monoclinic MnCo2Ni2Pt3 (space group No. 8) by PBEsol+DMFT → largest local d moment surviving at long times in the paramagnet 3.838 Bohr magnetons, maximum equal-time d-shell moment 3.957 Bohr magnetons
Zr5Ru (space group P4/mmm), (110) surface, 6.9 Å film by r2SCAN meta-GGA → surface energy σ 1.64 J/m2
trigonal BaLaZn2Si2 (space group No. 164), Ga at the Zn position, 1 in every 8 substituted by WC (remark: doubtful: it includes the strain energy of another functional's geometry) → energy of substitution -0.48 eV
monoclinic Sc2Ge2O7 (space group No. 14) by DFT (PBEsol) → orientationally averaged effective hole mass (harmonic average) 1.439 mₑ
rhombohedral TiTaNb2Co12 (space group No. 160), neutral antisite Co on the Nb sublattice (site 2 of 2), 48-atom cell, chemical potentials of the pure elements by r2SCAN meta-GGA (remark: doubtful: the cells may differ in a second way, such as a distortion that only some of them made, so their differences needn't come from the stated change) → E_form -1.14 eV
hexagonal Ca2Cu3Al (space group No. 194) by DFT (PBEsol) → compression modulus 69 GPa
cubic Ba2FeNbO6 (space group No. 225), N at the O position, 1 in every 24 substituted by PBEsol+DMFT (remark: not the ground state) → largest local d moment surviving at long times in the paramagnet 4.700 Bohr magnetons, maximum equal-time d-shell moment 4.728 Bohr magnetons
(100)-oriented orthorhombic HgS surface (space group No. 31), film 15.3 angstroms in thickness by HSE06 hybrid DFT → conduction band minimum below the vacuum level 4.43 eV